{"formula": "shorted FeCAP made of (001)-oriented Pca21 ZrO2 and Mo(110) electrodes", "case": "film of 8 cation layers, bcc Mo adopting the film's in-plane lattice, abrupt interfaces, one polarization domain, polarization with cubic fluorite as the zero, top-interface outermost cations each with 1/2 O less and 1/2 N more, P oriented toward the top interface", "xc": "r2SCAN+rVV10", "remark": "not checked against measurements; includes any change in the interface's reconstruction", "energy change from the stoichiometric interface (relative to O2 and N2 at 0 K, uncorrected) [eV per O replaced]": 2.12}
{"formula": "a shorted capacitor of polar (Pca21) HfO2 (001) between Ti-ended TiN(111) electrodes", "case": "8 cation planes thick, rock-salt TiN strained to fit the film, abrupt single-domain model, polarization counted from cubic fluorite, with 1/2 O removed and 1/2 F added for each outermost cation at its top interface, polarized away from the top interface", "xc": "PBEsol with a finer k-mesh on r2SCAN+rVV10 geometries", "remark": "not checked against measurements; includes any change in the interface's reconstruction", "energy change from the stoichiometric interface (relative to O2 and F2 at 0 K, uncorrected) [eV per O replaced]": 0.93}